BaSrBi$_2$O$_2$Te$_3$ [Cm] (on the lattice of BaSrBi2O2Se3) was studied in HSE12s, where its computed E$_{gap}$ equals 1.13 eV.
Y3AsTe2 [P-3m1] was studied in GGA-PBEsol, where its formation energy equals -1.50 eV atom⁻¹.